Compound  Symmetry  System  Method  Computed E_gap [eV]
Pt3AuZn2  P4/mmm  -  hybrid DFT (HSE06)  0.00
Sn2As2Te5  P-3m1  -1% biaxial strain in the (0001) plane  r2SCAN+rVV10  0.19